Computed values

With r²SCAN molecular dynamics, we obtain for the recoil ejection of MoN from the surface of initially bare Mo(110), then modified (added N: 4.8 per nm²) (kick along the outward normal to the group MoN as a whole with ligands that it shared with its neighbours, which has 10 Mo-Mo, 1 Mo-N and 2 N-Mo bonds to the surface and whose Mo lies 0.94 Å below the highest atom, 0.84 nm² cell at 0 K, one trajectory after a recoil of 10.92 eV, the departing fragment being the kicked atoms with any ligands that hung on them, less any that have broken away) a sphere-projected magnetic moment of the leaving fragment at 13.41 fs of 0.00 μ_B, a sphere-projected magnetic moment of the leaving fragment at 26.62 fs of 1.48 μ_B, a sphere-projected magnetic moment of the leaving fragment at 43.37 fs of 2.85 μ_B, a sphere-projected magnetic moment of the leaving fragment at 59.32 fs of 3.84 μ_B, a sphere-projected magnetic moment of the leaving fragment at 78.97 fs of 3.75 μ_B and a sphere-projected magnetic moment of the leaving fragment at 104.23 fs of 3.91 μ_B.